Crystal & System & Functional & Remark & Result \\
\hline
thermal Ti(C6H6)2/SiH3CH3 ALD of TiSi2 on C54-TiSi2(131) with Si/Ti termination (a < b < c setting) & doses: 10 Pa for 2 s then 100 Pa for 10 s, with 5 s purges & a mean-field microkinetic model on r²SCAN+rVV10//rev-vdW-DF2 (worse than guessing on published processes) & this model missed its lab check; the model has no sink for the precursor's carbon, so any that stays limits growth; saturation is unsure, as dense layers rebuild the surface; no growth of TiSi2, with solid SiC favoured; that may be false, as this functional puts deposition too far uphill & net Si atom uptake per ALD cycle at 400 °C 0.00 atoms/nm²; net Ti atom uptake per ALD cycle at 400 °C 0.00 atoms/nm² \\
thermal AB-cycle ALD of Ti5Si3 (A = TiCl4, B = Si3H8) on Si/Ti-terminated Ti5Si3(0001) & doses: 10 Pa for 2 s then 100 Pa for 10 s, with 5 s purges & a mean-field microkinetic model on r²SCAN+rVV10//rev-vdW-DF2 (worse than guessing on published processes) & this model missed its lab check; some by-products' volatility is assumed; no growth of Ti5Si3, with solid TiCl3 favoured; that may be false, as this functional puts deposition too far uphill & net Si atom uptake per ALD cycle at 100 °C 0.00 atoms/nm²; net Ti atom uptake per ALD cycle at 100 °C 0.00 atoms/nm² \\